Calculated properties

| compound | symmetry | case | functional | result | measured |
|---|---|---|---|---|---|
| RbBe₂F₅ | C2, no. 5 | +2.25% [001]/[010] shear strain | DFT (PBEsol) | lowest zone-center optical phonon frequency (negative if imaginary) 46.04 cm-1; ⟨ε_∞⟩ 1.883; orientationally averaged refractive index in the long-wavelength limit 1.372 | unstrained RbBe2F5 (phase not stated): refractive index = 1.332 (mean index) |
| Pd₂AgGa | I4/mmm, no. 139 | - | hybrid DFT (HSE06) | lowest zone-center optical phonon frequency (negative if imaginary) 116.7 cm-1 | - |
| Sn₂CdO₂Cl₂ | C2/m, no. 12 | lattice fixed to that of Sn₂ZnO₂Cl₂ | r2SCAN+rVV10 | lowest zone-center optical phonon frequency (negative if imaginary) 59.07 cm-1 | - |
| CdInAsS | R3m, no. 160 | - | AM05 | lowest zone-center optical phonon frequency (negative if imaginary) 43.29 cm-1 | - |
| cubic SrF₂ | Fm-3m, no. 225 | - | DFT (PBEsol) | lowest zone-center optical phonon frequency (negative if imaginary) 215.2 cm-1 | - |
| SrAl₂O₄ | Pnma, no. 62 | lattice fixed to that of CaAl₂O₄ | DFT (PBEsol) | lowest zone-center optical phonon frequency (negative if imaginary) 116.5 cm-1; ⟨ε_∞⟩ 3.664; orientationally averaged refractive index in the long-wavelength limit 1.914 | unstrained SrAl2O4 (P21): refractive index = 1.663 (at 589 nm, greatest principal value) |
| MgRh₂In | P4/mmm, no. 123 | - | PET-OMat-S (machine-learned potential) | lowest zone-center optical phonon frequency (negative if imaginary) 90.42 cm-1 | - |
| PdCoIn₂ | Fm-3m, no. 225 | - | DFT (r2SCAN) | lowest zone-center optical phonon frequency (negative if imaginary) 124.8 cm-1 | - |
| α-PbO | P4/nmm | - | r2SCAN+rVV10 | lowest zone-center optical phonon frequency (negative if imaginary) 86.01 cm-1 | - |
| K₃Au₃P₂ | R-3m, no. 166 | - | r2SCAN+D4 | lowest zone-center optical phonon frequency (negative if imaginary) 44.29 cm-1; ⟨ε_∞⟩ 7.636; orientationally averaged refractive index in the long-wavelength limit 2.763 | - |
| PdO₂ | R-3m, no. 166 | lattice fixed to that of NiO₂ | optPBE-vdW | lowest zone-center optical phonon frequency (negative if imaginary) 504.2 cm-1 | - |
| ordered Ge₀.₃₇₅Si₀.₆₂₅ | R3m, no. 160 | uniaxially strained by +1.6% along [0001], zero transverse strain | PET-OMAD-S (machine-learned potential) | lowest zone-center optical phonon frequency (negative if imaginary) 56.16 cm-1 | - |
| NiCuSb₂ | P-3m1, no. 164 | - | PET-OMat-S (machine-learned potential) | lowest zone-center optical phonon frequency (negative if imaginary) 103.3 cm-1 | - |
| W3Ta8Mo | Immm | at 8 GPa | DFT (PBEsol) | lowest zone-center optical phonon frequency (negative if imaginary) 108.3 cm-1 | - |
| WO2 | Fm-3m | at 5 GPa | DFT (PBEsol) | lowest zone-center optical phonon frequency (negative if imaginary) -144.3 cm-1 | - |
| CsMgAgTe₂ | I-4m2, no. 119 | - | DFT (PBEsol) | lowest zone-center optical phonon frequency (negative if imaginary) 45.03 cm-1; ⟨ε_∞⟩ 6.354; average κ_L at room temperature 0.725 W/m-K; κ_ph(300 K) perpendicular to the c axis 0.892 W/m-K; lattice thermal conductivity parallel to c (300 K) 0.391 W/m-K; direction-averaged lattice contribution to the thermal conductivity at room temperature with every element isotopically pure 0.734 W/m-K | - |
| Na2HgSiS2Se2 | Fmm2 | - | DFT (r2SCAN) | lowest zone-center optical phonon frequency (negative if imaginary) 27.37 cm-1 | - |
| CaAg₄P₂ | Cmmm, no. 65 | - | vdW-DF-C09 | lowest zone-center optical phonon frequency (negative if imaginary) 81.40 cm-1 | - |
| ordered RbKSe₀.₅S₀.₅ | Pmn2₁, no. 31 | (010) plane strained biaxially by -0.5% | DFT (r2SCAN) | lowest zone-center optical phonon frequency (negative if imaginary) 48.46 cm-1; ⟨ε_∞⟩ 3.330; orientationally averaged refractive index in the long-wavelength limit 1.825 | - |
| perovskite GdScO₃ | - | -2% [001] uniaxial strain | MACE-MPA-0 (machine-learned potential) | lowest zone-center optical phonon frequency (negative if imaginary) 79.65 cm-1 | - |
| LiIn₂AsTe₂ | I-4m2, no. 119 | - | LDA+SOC | lowest zone-center optical phonon frequency (negative if imaginary) 38.07 cm-1 | - |
| LaRhAu₂ | I4/mmm, no. 139 | - | PET-OMat-S (machine-learned potential) | lowest zone-center optical phonon frequency (negative if imaginary) 60.86 cm-1 | - |
| IrCoGeSi | Pmn2₁, no. 31 | - | DFT (PBEsol) | lowest zone-center optical phonon frequency (negative if imaginary) 88.04 cm-1 | - |
| Ba₂AuIn₃ | Cm, no. 8 | +3% (001) biaxial strain, out-of-plane dimension fixed | DFT (r2SCAN) | lowest zone-center optical phonon frequency (negative if imaginary) 22.74 cm-1 | - |